Calculated properties

Compound & Symmetry & System & Theory & Remark & Result & lab value \\
\hline
3C-silicon carbide & F$\bar{4}$3m, #216 & Sc substitutional on Si & r2SCAN with HSE06 band edges + a polaron self-interaction correction & less sure for a partly filled d or f shell; this method missed its lab check & acceptor level (0/-) above E$_v$ 0.69 eV; acceptor level (0/-) below E$_c$ 1.54 eV & SiC (6H, P63mc): defect level above the valence band 0.55 eV (for Sc, acceptor, thermal ionisation energy, one of two values, Hall or admittance spectroscopy) \\
the Σ17 (530)[001] symmetric tilt grain boundary in bcc Ta & - & - & PBEsol + Landauer transport & the same calculation in r2SCAN missed its lab check & areal resistance 0.612 fΩ m²; mean electron reflection probability 52.1 %; G/A (Landauer) 0.8511 ×10¹⁵ S/m² & - \\